Task: estimate the GFN1-xTB (tight binding) result for ordered PbSe₀.₅Te₀.₅ [P4/mmm] (uniaxially strained by +1.5% along [110]).
Answer: strain energy per atom 5.686 meV/atom and uniaxial stress (tension positive) 4.149 GPa

Task: estimate the PET-OMAD-S (machine-learned potential) result for ordered Cd₀.₁₂₅Zn₀.₈₇₅Te [R3m] (-1% equibiaxial strain in (0001)).
Answer: strain energy per atom 1.756 meV/atom and average of the two in-plane principal stresses (tension taken as positive) -0.985 GPa

Task: estimate the rVV10 result for 2H-WTe₂ (uniaxially strained by +1.5% along [11̄00], zero transverse strain).
Answer: strain energy per atom 2.200 meV/atom and uniaxial stress (tension positive) 1.743 GPa

Task: estimate the DFT-r2SCAN result for CsH₂PO₄ [P2₁] ((001)-plane biaxial strain: -2.4%, cell clamped out of plane).
Answer: strain energy per atom 4.136 meV/atom and average of the two in-plane principal stresses (tension taken as positive) -2.014 GPa

Q: What does PET-MAD-S 1.6 (machine-learned potential) give for GeSi₂O₆ [C2] ([100], [010] shear strain component = +4.5%)?
A: The strain energy per atom is 2.455 meV/atom and the shear stress τ is 1.323 GPa.

Q: What does PBE+D3(BJ) give for GaIn₃Te₂Se₂ [P3m1] (-2.4% equibiaxial strain in (0001))?
A: The strain energy per atom is 7.878 meV/atom and the average of the two in-plane principal stresses (tension taken as positive) is -1.772 GPa.

Q: What does PET-OMAD-S (machine-learned potential) give for NbTiN₂ [P4/mmm] ((001)-plane biaxial strain: -2.4%, cell clamped out of plane)?
A: The strain energy per atom is 25.82 meV/atom and the average of the two in-plane principal stresses (tension taken as positive) is -19.29 GPa.

Task: estimate the PET-MAD-S 1.6 (machine-learned potential) result for MoW₂Si₆ [C2/m] (-0.75% equibiaxial strain in (001)).
Answer: strain energy per atom 2.101 meV/atom and average of the two in-plane principal stresses (tension taken as positive) -3.514 GPa